When CaZnGeSe4 in I-4 is calculated with HSE, the computed smallest direct gap is 2.879 eV.
We ran r²SCAN on Cd3Zn4Se7 in R3 and found that its hole mass (harmonic mean over directions) is 0.261 m_e.
When VRh in P2/m is calculated with RPA@r²SCAN, the formation energy is -0.42 eV per atom.
When HfSi4C5 in Cm is calculated with LDA, the density of states within about 0.2 eV of the Fermi level is 0.259 states/eV per atom.
When SnPtS2SeTe in P1 is calculated with HSE06+D3(BJ), the computed band gap is 0.65 eV.
We ran rigid-ion Morse (force field) on CuAlGe2O6 in R3 (at 8 GPa) (remark: without LO-TO splitting) and found that its highest zone-center phonon is 948 cm⁻¹.
When SrAg5 in F-43m is calculated with MS2, the density of states within about 0.2 eV of the Fermi level is 0.466 states/eV per atom.
We ran GFN1-xTB (tight binding) on ZrSe3 (zirconium triselenide) in P21/m (ε_biax = -3% in the (001) plane) and found that its lowest optical phonon at the zone centre (negative if imaginary) is 54.66 cm⁻¹.